Calculated properties

- ZrGe2 [Cmcm], r2SCAN structure, axes c < a < b: PBEsol + Boltzmann transport with a constant relaxation time (remark: the same calculation in r2SCAN missed its lab check on Hall coefficients for a constant mean free path; so anisotropic that a polycrystal's value can lie far from the mean) ordinary Hall effect (OHE) coefficient in a weak a-axis magnetic field at 295 K (negative for electrons) -27.1 ×10⁻¹⁰ m³/C, ordinary RH at 295 K (H ∥ b, low-field limit, negative if electron-like) -1.93 ×10⁻¹⁰ m³/C, low-field ordinary Hall coeff. (295 K, B ∥ c, n-type negative) -30.6 ×10⁻¹⁰ m³/C, direction-averaged ordinary low-field Hall coefficient RH at 295 K (negative for electrons) -19.9 ×10⁻¹⁰ m³/C
- rutile TaO2 [P42/mnm], r2SCAN structure: PBEsol + Boltzmann transport with a constant relaxation time (remark: the same calculation in r2SCAN missed its lab check on Hall coefficients for a constant mean free path; the lattice has imaginary phonons at 295 K in one or more functionals; so anisotropic that a polycrystal's value can lie far from the mean) ordinary Hall effect (OHE) coefficient in a weak a-axis magnetic field at 295 K (negative for electrons) -1.61 ×10⁻¹⁰ m³/C, low-field ordinary Hall coeff. (295 K, B ∥ c, n-type negative) -2.29 ×10⁻¹⁰ m³/C, direction-averaged ordinary low-field Hall coefficient RH at 295 K (negative for electrons) -1.84 ×10⁻¹⁰ m³/C
- α-Ta₅Si₃, r2SCAN structure: r2SCAN + SOC + Boltzmann transport with a constant mean free path (remark: the same calculation in r2SCAN missed its lab check) ordinary Hall effect (OHE) coefficient in a weak a-axis magnetic field at 295 K (negative for electrons) -3.89 ×10⁻¹⁰ m³/C, low-field ordinary Hall coeff. (295 K, B ∥ c, n-type negative) -6.54 ×10⁻¹⁰ m³/C, direction-averaged ordinary low-field Hall coefficient RH at 295 K (negative for electrons) -4.78 ×10⁻¹⁰ m³/C
- In₄PdSr [Cmcm, #63], r2SCAN structure, axes a < c < b: LAK + Boltzmann transport with a constant relaxation time (remark: the same calculation in r2SCAN missed its lab check on Hall coefficients for a constant mean free path; a component's sign depends on the scattering that is assumed) ordinary Hall effect (OHE) coefficient in a weak a-axis magnetic field at 295 K (negative for electrons) -0.444 ×10⁻¹⁰ m³/C, ordinary RH at 295 K (H ∥ b, low-field limit, negative if electron-like) -0.157 ×10⁻¹⁰ m³/C, low-field ordinary Hall coeff. (295 K, B ∥ c, n-type negative) 1.25 ×10⁻¹⁰ m³/C, direction-averaged ordinary low-field Hall coefficient RH at 295 K (negative for electrons) 0.215 ×10⁻¹⁰ m³/C
- B82-AlZr₂, r2SCAN structure: r2SCAN + Boltzmann transport with a constant mean free path (remark: this method missed its lab check; a component's sign depends on the scattering that is assumed) ordinary Hall effect (OHE) coefficient in a weak a-axis magnetic field at 295 K (negative for electrons) -0.057 ×10⁻¹⁰ m³/C, low-field ordinary Hall coeff. (295 K, B ∥ c, n-type negative) 3.55 ×10⁻¹⁰ m³/C, direction-averaged ordinary low-field Hall coefficient RH at 295 K (negative for electrons) 1.15 ×10⁻¹⁰ m³/C
- AlTi₃N [Pm3̄m, #221], r2SCAN structure: r2SCAN + Boltzmann transport with a constant mean free path (remark: this method missed its lab check; the lattice has imaginary phonons at 295 K in one or more functionals) weak-field ordinary Hall coefficient at 295 K 4.17 ×10⁻¹⁰ m³/C
- fluorite-type CoSi2 [Fm-3m], r2SCAN structure: HSE06 + Boltzmann transport with a constant relaxation time (remark: the same calculation in r2SCAN missed its lab check on Hall coefficients for a constant mean free path) weak-field ordinary Hall coefficient at 295 K 2.20 ×10⁻¹⁰ m³/C
- PdScGe [P6̄2m, #189], r2SCAN structure: PBEsol + Boltzmann transport with a constant relaxation time (remark: the same calculation in r2SCAN missed its lab check on Hall coefficients for a constant mean free path) ordinary Hall effect (OHE) coefficient in a weak a-axis magnetic field at 295 K (negative for electrons) 1.82 ×10⁻¹⁰ m³/C, low-field ordinary Hall coeff. (295 K, B ∥ c, n-type negative) 0.352 ×10⁻¹⁰ m³/C, direction-averaged ordinary low-field Hall coefficient RH at 295 K (negative for electrons) 1.33 ×10⁻¹⁰ m³/C